At the GGA-PBEsol level, neutral interstitial hydrogen (H_i) in Cd6SSe5 (Cmmm, orthorhombic) (24-atom supercell, elemental reference states) shows a formation enthalpy of 0.31 eV.
At the DFT-LDA level, a neutral magnesium-site vacancy (VMg) (next to 1 In and 11 Mg) in Mg8In (I4/mmm, tetragonal) (Mg-rich case, periodic cell with 27 atoms) (remark: doubtful: it includes the strain energy of another functional's geometry) shows a formation enthalpy of 0.97 eV.
At the HSE level, a neutral niobium-site vacancy (VNb) in Ti3Nb2Al2C3 (R-3m, rhombohedral) (40-atom supercell, elemental reference states) (remark: doubtful: it includes the strain energy of another functional's geometry) shows a formation enthalpy of 5.05 eV.
According to PET-OMat-S (machine-learned potential), a neutral gallium-site vacancy (VGa) in Nb2GaC (R3m, rhombohedral) (28-atom supercell, elemental reference states) has a formation enthalpy of 2.58 eV.
According to WC, a neutral C interstitial in Ba3Sc2BiO9 (P-3m1) (30-atom cell, from the pure elements) (remark: doubtful: it includes the strain energy of another functional's geometry) has a formation enthalpy of -2.04 eV.
According to r²SCAN, a neutral Zn vacancy (site 1 of 3) in ZrPt6Zn5 (C2/m) (36-atom cell, from the pure elements) (remark: doubtful) has a formation enthalpy of 1.30 eV.
At the r²SCAN+D4 level, a neutral phosphorus-site vacancy (VP) (next to 1 Al, 2 Ga and 1 In) in InGa2Al2P5 (Cm, monoclinic) (30-atom supercell, elemental reference states) (remark: doubtful: it includes the strain energy of another functional's geometry) shows a formation enthalpy of 3.86 eV.
According to MACE-MPA-0 (machine-learned potential), neutral indium on the iridium site (InIr) in SrIr2In9 (P6/mmm, hexagonal) (36-atom supercell, elemental reference states) has a formation enthalpy of 1.71 eV.
According to HSE, a neutral carbon-site vacancy (VC) in Ge5Si2C (Pm, monoclinic) (32-atom supercell, elemental reference states) (remark: doubtful: it includes the strain energy of another functional's geometry) has a formation enthalpy of -0.40 eV.
According to r²SCAN+D3(BJ)+SOC, a neutral Te vacancy (site 4 of 4) in Hf2NbSe2Te4 (P3m1) (36-atom cell, from the pure elements) (remark: doubtful: it includes the strain energy of another functional's geometry) has a formation enthalpy of 3.27 eV.
At the MACE-MPA-0 (machine-learned potential) level, a neutral oxygen-site vacancy (VO) (site 2 of 8) in Al2TaNbO8 (Cm, monoclinic) (36-atom supercell, elemental reference states) shows a formation enthalpy of 5.96 eV.
At the PET-OMat-S (machine-learned potential) level, a neutral gallium-site vacancy (VGa) (next to 4 N) in InGa2N2As (Imm2, orthorhombic) (30-atom supercell, elemental reference states) shows a formation enthalpy of 2.03 eV.